First-principles data

According to r2SCAN+rVV10//rev-vdW-DF2, the reaction MoO2Cl2(g) + 2/3 NH3(g) → Mo(s) + 1/3 N2(g) + O2(g) + 2 HCl(g) (remark: this method missed its lab check, putting depositions too far uphill) has an electronic energy change of the reaction, ΔE of 5.95 eV, a reaction Gibbs energy at 200 °C with all gaseous species at partial pressures of 1 bar of 4.73 eV, a reaction Gibbs energy at 300 °C with all gaseous species at partial pressures of 1 bar of 4.52 eV and a reaction Gibbs energy at 400 °C with all gaseous species at partial pressures of 1 bar of 4.30 eV.